Simulation summary

- Nb_Ni substitutional defect in amorphous Ni55W45, site-averaged: RPBE on r2SCAN geometries (remark: not checked against measurements; a learned potential made the glass; only 2 sites gave a value; sites were chosen for an easy hop of the host's atom) binding energy to a neighbouring Ni vacancy (positive if they attract) 0.23 eV
- Au_Ni substitutional defect in amorphous Ni60Nb40, site-averaged: PBEsol on r2SCAN geometries (remark: not checked against measurements; a learned potential made the glass; only 2 sites gave a value; sites were chosen for an easy hop of the host's atom) binding energy to a neighbouring Ni vacancy (positive if they attract) 0.27 eV, barrier to hop into a neighbouring Ni vacancy 0.20 eV
- P_Ni substitutional defect in amorphous Ni50Zr50, site-averaged: r²SCAN (remark: not checked against measurements; a learned potential made the glass; only 2 sites gave a value; sites were chosen for an easy hop of the host's atom) binding energy to a neighbouring Ni vacancy (positive if they attract) 0.19 eV, barrier to hop into a neighbouring Ni vacancy 1.12 eV
- Na_Ni substitutional defect in amorphous Ni50Zr50, site-averaged: r²SCAN (remark: not checked against measurements; a learned potential made the glass; only 1 site gave a value; sites were chosen for an easy hop of the host's atom) binding energy to a neighbouring Ni vacancy (positive if they attract) 0.19 eV, barrier to hop into a neighbouring Ni vacancy 0.12 eV